Calculated properties

crystal  system  method  ⟨d⟩ of the stretching bonds [Å]
hydroxylated (-111) surface of monoclinic HfO2 with 2.3 terminal OH/nm² and 2.3 bridging OH/nm²  band of the O-H stretch of hydrogen-bonded OH bonded to two Hf (2 modes per cell) at the reacting site before the step O-H* + ZrCl4 → O-ZrCl3* + HCl, supercell cross-section 1.3 nm²  rev-vdW-DF2  1.012